compound & symmetry & system & functional & remark & result \\
\hline
Ca₃Mg₂Al₇ & C2/m, No. 12 & - & DFT-PBEsol & - & unit-cell parameter a 9.826 Å; b-axis length 5.672 Å; length of lattice vector c 9.665 Å; volumetric mass density 2.346 g/cc; mean nearest-neighbour (NN) spacing 2.894 Å; β (conventional cell) 109.9 ° \\
Nb₆WZn & I4/mmm, No. 139 & gallium replacing zinc, on 1 of 4 sublattice sites & v2-sregTM & - & density of electronic states g(E) within roughly 0.4 eV on either side of the Fermi level 0.993 states/eV per atom \\
Mg₂Pt & I4/mcm, No. 140 & thallium replacing magnesium, on 1 of 16 sublattice sites & r2SCAN+SOC & doubtful: it includes the strain energy of another functional's geometry & substitution energy E_sub 0.9 eV \\
TaB & Cmcm & V substituting for Ta, 1 in 14 & DFT (r2SCAN) & - & unit-cell parameter a 3.266 Å; b-axis length 8.651 Å; length of lattice vector c 3.141 Å; doped-site bond distance d_avg, averaged over the 7 nearest neighbours 2.381 Å; per-atom volume change ΔV/V0 -1.215 % \\
Fe4Al3 & I4/mmm & (101) surface, 8.7 Å film & rev-vdW-DF2 & - & vacuum work function 4.3 eV \\
TaCo₃ & I4/mmm, No. 139 & (100) facet, t_film = 7.2 Å & PBEsol+DMFT & - & max. long-lived d moment (PM state) 1.051 μB; max. instantaneous d moment 1.676 μB; quasi-particle mass in units of the bare band mass 2.118 \\
Pt₃Al & P4/mbm, No. 127 & bismuth replacing aluminum, on 1 of 8 sublattice sites & DFT-PBEsol & - & density of electronic states g(E) within roughly 0.4 eV on either side of the Fermi level 0.520 states/eV per atom \\
ScTaN₂ & P6₃/mmc, No. 194 & - & DFT (r2SCAN) & - & density of electronic states g(E) within roughly 0.4 eV on either side of the Fermi level 0.035 states/eV per atom \\